DFT results

When PuCs2O2Cl4 in C2/m is calculated with HSE06, the calculated energy separation between the highest filled and lowest empty states is 2.965 eV and the largest on-site spin moment is 2.253 Bohr magnetons.
We ran r²SCAN on Li4BaBi2 in C2/m and found that its average volume per atom is 26.0 Å³/atom.
We ran SOGGA on the GaRh2CaSi (100) surface in P4/nmm (4.1 Å film) (remark: doubtful: it includes the strain energy of another functional's geometry) and found that its surface formation energy is 1.56 J/m².
When a neutral P vacancy in MgCuP in F-43m (24-atom cell) is calculated with r²SCAN, the avg. 1NN radial relaxation around the defect (+ outward, − inward) is -0.076 Å and the maximum atomic displacement in the host lattice is 0.435 Å.